Simulation summary

We ran r2SCAN+rVV10 on trigonal MoTi2S4Se2 (space group P-3m1) (remark: doubtful) and found that its density of states N(E) averaged over approximately EF ± 0.2 eV is 0.327 states/eV per atom.